Computed values

As measured, unstrained HfO2 (phase not stated) has a static permittivity of 25 (298 K). According to DFT (PBEsol), cotunnite HfO2 (Pnma) (+1.2% biaxial strain in the (001) plane) has a static dielectric constant ε_0 of 28.7.
At the DFT (PBEsol) level, BaGaInS₄ (P4/nbm, tetragonal) (constrained to the SrGaInS₄ lattice) shows a static dielectric constant ε_0 of 10.1.
At the r2SCAN meta-GGA level, Li2InGaSe4 (I-4) (+1% uniaxial strain along [001]) shows a static dielectric constant ε_0 of 8.2.
According to r2SCAN meta-GGA, Li₂Mg₂TlGaO₆ (C2, monoclinic) (ε_biax = -0.75% in the (001) plane) has a static dielectric constant ε_0 of 19.4.